First-principles data

BLYP predicts that GeIrRuSi (space group P2₁) has a formation energy per atom of -0.19 eV per atom.